| crystal | symmetry | case | functional | result |
|---|---|---|---|---|
| AlNbO4 | Cmmm | +2% biaxial strain in the (001) plane | PBE | electron effective mass m* 0.82 mₑ |
| Zr<sub>2</sub>Ta<sub>5</sub>C<sub>7</sub> | C2/m | - | MACE-MPA-0 (machine-learned potential) | lowest q = 0 optical phonon frequency ν<sub>opt</sub> (minus sign if imaginary) 98.55 cm-1 |
| ordered InP<sub>0.25</sub>As<sub>0.25</sub>Sb<sub>0.5</sub> | R3m | ε<sub>biax</sub> = +2% in the (0001) plane | PBEsol | lattice parameter a 4.508 Å; c lattice constant 42.94 Å; ρ 5.331 g cm⁻³; mean nearest-neighbor separation 2.671 Å; distance from indium to the closest atom in its first coordination shell 2.552 Å; largest In–ligand distance in the first coordination shell 2.827 Å |
| ordered K<sub>2</sub>LiAs<sub>0.5</sub>P<sub>0.5</sub> | Amm2 | ε<sub>biax</sub> = +1.5% in the (001) plane | HSE06@PBE | calculated E<sub>g</sub> 1.32 eV |